Calculated properties

Within r2SCAN-D4//ωB97X-D3(BJ), the gas-phase protolysis Hf(CH3O)I3 + CH3OH → Hf(CH3O)2I2 + HI (remark: the same calculation in ωB97M-V missed its lab check on transition metals' reaction enthalpies) is found to have a ΔH_rxn at 298 K of -9.7 kJ/mol.
Within PBE0-D3(BJ)//ωB97X-D3(BJ), the gas-phase protolysis MoOCl4 + PH3 → MoO(PH2)Cl3 + HCl (remark: the same calculation in ωB97M-V missed its lab check on transition metals' reaction enthalpies) is found to have a ΔH_rxn at 298 K of 25.6 kJ/mol.
the gas-phase ligand exchange RuCl2(CO)3 + Al(CH3)3 → Ru(CH3)Cl(CO)3 + Al(CH3)2Cl was studied in PBE0-D3(BJ)//ωB97X-D3(BJ) (remark: not checked against measurements), where its ΔH_rxn at 298 K equals -83.9 kJ/mol.
Within PBE0-D3(BJ)//ωB97X-D3(BJ), the gas-phase abstraction Cu(P(CH3)3)Cp + NH2 → Cu(P(CH2)(CH3)2)Cp + NH3 (remark: the same calculation in ωB97M-V missed its lab check on transition metals' reaction enthalpies) is found to have a ΔH_rxn at 298 K of -30.2 kJ/mol.
the gas-phase ligand exchange GaF3 + SnCl4 → GaClF2 + SnCl3F was studied in CCSD(T)//ωB97X-D3(BJ) (remark: not checked against measurements), where its ΔH_rxn at 298 K equals -2.4 kJ/mol.
gas-phase GeH4 activation by RhCl(CO)2 through oxidative addition to yield RhH(GeH3)Cl(CO)2 was studied in r2SCAN-D4//ωB97X-D3(BJ) (remark: the same calculation in ωB97M-V missed its lab check on transition metals' reaction enthalpies), where its ΔH_rxn at 298 K equals -75.2 kJ/mol.
Within PW6B95-D3(BJ)//ωB97X-D3(BJ), the gas-phase protolysis Ir(hfac)(CO)2 + HCl → IrCl(CO)2 + Hhfac (Hhfac: hexafluoroacetylacetone (enol), hfac: hexafluoroacetylacetonate) (remark: the same calculation in ωB97M-V missed its lab check on transition metals' reaction enthalpies) is found to have a ΔH_rxn at 298 K of 85.1 kJ/mol.
Within ωB97M-V//ωB97X-D3(BJ), the gas-phase ligand exchange B(CH3)3 + SiCl(CH3)3 → BCl(CH3)2 + Si(CH3)4 (remark: not checked against measurements) is found to have a ΔH_rxn at 298 K of 17.0 kJ/mol, a ΔG of reaction at 100 °C and 1 bar of 18.7 kJ/mol, a ΔG of reaction at 200 °C and 1 bar of 18.7 kJ/mol, a ΔG of reaction at 300 °C and 1 bar of 18.6 kJ/mol and a ΔG of reaction at 400 °C and 1 bar of 18.5 kJ/mol.
the gas-phase oxidative addition Ir(acac)(CO)2 + NH3 → IrH(acac)(NH2)(CO)2 (acac: acetylacetonate) was studied in PBE0-D3(BJ)//ωB97X-D3(BJ) (remark: the same calculation in ωB97M-V missed its lab check on transition metals' reaction enthalpies), where its ΔH_rxn at 298 K equals 59.5 kJ/mol.
Within r2SCAN-D4//ωB97X-D3(BJ), the gas-phase ligand exchange SiH3N(CH3)2 + SiH(CH3)3 → SiH4 + Si(CH3)3(N(CH3)2) (remark: not checked against measurements) is found to have a ΔH_rxn at 298 K of -12.5 kJ/mol.
the gas-phase silylation Co(Me-amd)2 + Si2H6 → Co(Me-amd)(SiH3) + SiH3N(C(CH3)(NCH3))(CH3) (Me-amd: N,N'-dimethylacetamidinate) was studied in PBE0-D3(BJ)//ωB97X-D3(BJ) (remark: not checked against measurements), where its ΔH_rxn at 298 K equals 69.0 kJ/mol.
Within PBE0-D3(BJ)//ωB97X-D3(BJ), the ligand-exchange pathway from TaH3I2 + SiH4 to TaH4I + SiH3I in the gas phase (remark: not checked against measurements) is found to have a ΔH_rxn at 298 K of 116.9 kJ/mol.
the gas-phase oxidative addition Ru(cod)(CO)2 + SiH2Cl2 → RuH(SiHCl2)(cod)(CO)2 (cod: 1,5-cyclooctadiene) was studied in r2SCAN-D4//ωB97X-D3(BJ) (remark: the same calculation in ωB97M-V missed its lab check on transition metals' reaction enthalpies), where its ΔH_rxn at 298 K equals -141.3 kJ/mol.
the gas-phase protolysis MoO2F2 + (CH3)2NNH2 → MoO2(CH3N(CH3)NH)F + HF was studied in PBE0-D3(BJ)//ωB97X-D3(BJ) (remark: the same calculation in ωB97M-V missed its lab check on transition metals' reaction enthalpies), where its ΔH_rxn at 298 K equals 0.9 kJ/mol.
Within r2SCAN-D4//ωB97X-D3(BJ), Sn(N(CH3)2)4(g) + HCOOH(g) → Sn(N(CH3)2)3(HCOO)(g) + HN(CH3)2(g) is found to have a ΔH_rxn at 298 K of -69.4 kJ/mol.
Within CCSD(T)//ωB97X-D3(BJ), gas-phase silyl group transfer between Al(CH3)2Cl and Si2Cl6 producing Al(SiCl3)(CH3)Cl and SiCl3CH3 (remark: not checked against measurements) is found to have a ΔH_rxn at 298 K of -23.4 kJ/mol.